monoclinic As2Se3 in No. 12, Hf_As, on the 4i site with 6 Se neighbours at a mean 2.68 Å; DD-RSH-CAM; nearest-neighbour Hf–Se distance, charge state +1: 2.62 Å; off-center distance of the Hf dopant, charge state +1: 0.13 Å; nearest-neighbour Hf–Se distance, charge state -1: 2.58 Å; off-center distance of the Hf dopant, charge state -1: 0.13 Å
cristobalite-like GeSe2 in I-42d, Hf on Ge's site; HSE; nearest-neighbour Hf–Se distance, charge state 0: 2.52 Å; off-center distance of the Hf dopant, charge state 0: 0.01 Å; nearest-neighbour Hf–Se distance, charge state -2: 2.56 Å; off-center distance of the Hf dopant, charge state -2: 0.39 Å